With DFT-r2SCAN, we obtain for an I substitutional on Se (I_{Se}) (site 3 of 3) in wurtzstannite Cu2ZnSiSe4 (substitution level 1/16) a lattice constant a of 7.920 Å, a lattice constant b of 6.794 Å, a lattice constant c of 6.465 Å, a mean distance from the doped site to its 4 nearest neighbours of 2.714 Å and a change in volume per atom of 2.907 %. With DFT-r2SCAN, we obtain for Pt substituting for Au (site 1 of 3) in La2Au4Al3Si (P-4m2) (1 in 16) a lattice constant a of 4.430 Å, a lattice constant c of 10.39 Å, a mean distance from the doped site to its 4 nearest neighbours of 2.533 Å and a change in volume per atom of -0.390 %. Calculations on Ag2Cu3 (P42/m) with DFT-r2SCAN yield a lattice constant a of 5.988 Å and a lattice constant c of 3.855 Å. With DFT-r2SCAN, we obtain for a Si substitutional on Ga (Si_{Ga}) in ScGaAl2N4 (Cmmm) (substitution level 1/4) a lattice constant a of 5.955 Å, a lattice constant b of 8.374 Å, a lattice constant c of 2.968 Å, a mean distance from the doped site to its 6 nearest neighbours of 1.937 Å and a change in volume per atom of -1.758 %. Calculations on a Hf substitutional on Te (Hf_{Te}) (6-fold site) in Te4O9 (R-3) (substitution level 1/16) with r2SCAN+rVV10 yield a lattice constant a of 9.380 Å, a lattice constant c of 14.36 Å, a mean distance from the doped site to its 6 nearest neighbours of 2.057 Å and a change in volume per atom of 0.440 %. With DFT-r2SCAN, we obtain for a Co substitutional on Fe (Co_{Fe}) in a sheet of FeNiTe (substitution level 1/8) a lattice constant a of 4.030 Å, a height between the outermost atoms of 4.581 Å, a mean distance from the doped site to its 13 nearest neighbours of 2.688 Å and a change in area per atom of -0.154 %. Calculations on a Mn substitutional on Zn (Mn_{Zn}) in ZnO (F-43m) (substitution level 1/27) with DFT-r2SCAN yield a lattice constant a of 4.559 Å, a mean distance from the doped site to its 4 nearest neighbours of 2.029 Å and a change in volume per atom of 0.416 %. With DFT-r2SCAN, we obtain for a Hf substitutional on Ti (Hf_{Ti}) in TiTaW4 (Cmmm) (substitution level 1/6) a lattice constant a of 4.495 Å, a lattice constant b of 9.689 Å, a lattice constant c of 4.498 Å, a mean distance from the doped site to its 8 nearest neighbours of 2.830 Å and a change in volume per atom of 0.765 %. Calculations on Pt4CuSe8 (R-3m) with DFT-r2SCAN yield a lattice constant a of 7.414 Å and a lattice constant c of 17.92 Å. With DFT-r2SCAN, we obtain for YRh4NiGa2 (P4/mmm) a lattice constant a of 4.315 Å and a lattice constant c of 6.300 Å. Calculations on Ru3Ir (P3m1) with DFT-r2SCAN yield a lattice constant a of 2.716 Å and a lattice constant c of 25.80 Å. With DFT-r2SCAN, we obtain for PbCdSTe (R3m) a lattice constant a of 4.245 Å, a lattice constant c of 20.90 Å, a density of 7.320 g/cm³, a mean distance to the nearest neighbour of 2.917 Å and a shortest distance between two atoms of 2.784 Å. Calculations on a Pb substitutional on Ga (Pb_{Ga}) (site 1 of 3) in Sr2Ir3AuGa4 (C222) (substitution level 1/12) with DFT-r2SCAN yield a lattice constant a of 6.309 Å, a lattice constant b of 6.102 Å, a lattice constant c of 10.33 Å, a mean distance from the doped site to its 4 nearest neighbours of 2.689 Å and a change in volume per atom of 2.323 %. Calculations on FeZn2Al6 (P-62m) with DFT-r2SCAN yield a lattice constant a of 7.090 Å, a lattice constant c of 3.007 Å, a density of 4.421 g/cm³, a mean distance to the nearest neighbour of 2.520 Å and a mean distance from Al to its 8 nearest neighbours of 2.679 Å. Calculations on a Ta substitutional on Nb (Ta_{Nb}) in Ti2NbAl3 (P-3m1) (substitution level 1/6) with DFT-r2SCAN yield a lattice constant a of 4.531 Å, a lattice constant c of 5.503 Å, a mean distance from the doped site to its 14 nearest neighbours of 2.909 Å and a change in volume per atom of -0.013 %. Calculations on Pd5Ni (R32) with DFT-r2SCAN yield a lattice constant a of 4.696 Å, a lattice constant c of 13.63 Å, a density of 11.31 g/cm³, a mean distance to the nearest neighbour of 2.707 Å and a shortest distance between two atoms of 2.703 Å. Calculations on an In substitutional on Ge (In_{Ge}) (site 3 of 3) in Y2Pt3AlGe4 (P-4m2) (substitution level 1/16) with DFT-r2SCAN yield a lattice constant a of 4.096 Å, a lattice constant c of 11.07 Å, a mean distance from the doped site to its 5 nearest neighbours of 2.709 Å and a change in volume per atom of 1.554 %. Calculations on SrPd6Si4 (P-6m2) with DFT-r2SCAN yield a lattice constant a of 7.067 Å and a lattice constant c of 4.000 Å. With DFT-PBEsol, we obtain for a thin (10-10)-oriented layer of ScRuIn (~11 Å thick, indexed on the ordered crystal's axes) a lattice constant a of 3.305 Å, a lattice constant b of 7.564 Å, a mean distance to the nearest neighbour of 2.700 Å and a height between the outermost atoms of 9.661 Å. Calculations on HgMg2Te2Se (P3m1) with DFT-PBEsol yield a lattice constant a of 4.483 Å, a lattice constant c of 10.90 Å, a density of 5.104 g/cm³, a mean distance to the nearest neighbour of 2.688 Å and a mean distance from Te to its 4 nearest neighbours of 2.774 Å. With DFT-PBEsol, we obtain for In4GaAl3Sb8 (P1) a lattice constant a of 4.477 Å, a lattice constant b of 7.743 Å and a lattice constant c of 15.49 Å. Calculations on a Br substitutional on Si (Br_{Si}) (6-fold site) in Fe3Al2Si3 (P-1) (substitution level 1/12) with DFT-r2SCAN (remark: doubtful) yield a lattice constant a of 4.667 Å, a lattice constant b of 6.282 Å, a lattice constant c of 7.456 Å and a change in volume per atom of 3.372 %. Calculations on a Pt substitutional on Ag (Pt_{Ag}) (site 2 of 2) in LaAg4In8 (C2/m) (Pt doping level: 25%) with DFT-PBEsol yield a lattice constant a of 11.34 Å, a lattice constant b of 9.772 Å, a lattice constant c of 5.824 Å, a mean distance from the doped site to its 10 nearest neighbours of 2.899 Å and a change in volume per atom of -2.465 %. Calculations on MgCrO3 (R-3) with DFT-r2SCAN yield a lattice constant a of 4.976 Å and a lattice constant c of 13.67 Å.